First-principles data

amorphous phase of In-Ga-Zn-O with 1:3:6 cation stoichiometry, O atom (bonded to 1 Ga and 3 Zn; 2.88 Å from the defect) at an O vacancy holding one H (charge +1; as H on metal; the missing O was bonded to 1 Ga and 3 Zn; nearest metals Zn at 1.8 Å, Zn at 1.9 Å, Zn at 2.3 Å, Ga at 2.8 Å and Zn at 3.3 Å) | DFT-r2SCAN (remark: such values missed their lab check; a learned potential made the glass) | NQCC C_Q for ¹⁷O: 3.15 MHz | EFG asymmetry parameter η: 0.38